YW6P4Cl4 [P-1], -1.6% uniaxial strain along [010]
functional: PBE
density of electronic states g(E) within roughly 0.4 eV on either side of the Fermi level: 0.259 states/eV per atom
ΔE vs. the undeformed cell: 2.341 meV per atom
uniaxial stress (tension positive): -2.395 GPa

HfVO4 [I41md, No. 109]
functional: PBEsol
density of electronic states g(E) within roughly 0.4 eV on either side of the Fermi level: 0.357 states/eV per atom
spin polarization around the Fermi energy: 93.80 %
maximum spin magnetic moment on a single atom: 0.990 μB

TiMo3Fe8 [P3m1], -1.5% uniaxial strain along [0001]
functional: r2SCAN
density of electronic states g(E) within roughly 0.4 eV on either side of the Fermi level: 1.305 states/eV per atom

Cu6Al5 [C2/c, No. 15], under biaxial strain of +2% in the (001) plane
functional: r2SCAN
density of electronic states g(E) within roughly 0.4 eV on either side of the Fermi level: 0.318 states/eV per atom

ordered TaMoS2.5Se1.5 [Pm, No. 6], [100], [010] shear strain component = +3%
functional: PBE+D3(BJ)
remark: doubtful
density of electronic states g(E) within roughly 0.4 eV on either side of the Fermi level: 0.464 states/eV per atom

TiV4Si3 [I4/mcm, No. 140], under biaxial strain of +1.2% in the (001) plane
functional: PBE
remark: doubtful: the average over energy may be far from the value at the Fermi level itself, and can even change the other way
density of electronic states g(E) within roughly 0.4 eV on either side of the Fermi level: 0.849 states/eV per atom

ordered Ta0.5Nb0.5Co2 [R-3m, No. 166]
functional: LDA
density of electronic states g(E) within roughly 0.4 eV on either side of the Fermi level: 1.464 states/eV per atom
maximum spin magnetic moment on a single atom: 0.000 μB

NbW2MoSe8 [P-6m2]
functional: LDA
density of electronic states g(E) within roughly 0.4 eV on either side of the Fermi level: 0.218 states/eV per atom

Ti7NiSi8 [Pm]
functional: r2SCAN
density of electronic states g(E) within roughly 0.4 eV on either side of the Fermi level: 0.531 states/eV per atom

Li2Au3Cl6 [C2/m]
functional: optB88-vdW
remark: doubtful: the average over energy may be far from the value at the Fermi level itself, and can even change the other way
density of electronic states g(E) within roughly 0.4 eV on either side of the Fermi level: 0.386 states/eV per atom

Hf3Ta2S2Se8 [Cm, No. 8], under biaxial strain of +2% in the (010) plane
functional: PBE+D3(BJ)
density of electronic states g(E) within roughly 0.4 eV on either side of the Fermi level: 0.315 states/eV per atom
ΔE vs. the undeformed cell: 4.868 meV per atom
average in-plane normal stress (+ tensile, − compressive): 1.726 GPa

CdCoO2 [Cmmm, No. 65]
functional: PBEsol
remark: doubtful
density of electronic states g(E) within roughly 0.4 eV on either side of the Fermi level: 0.848 states/eV per atom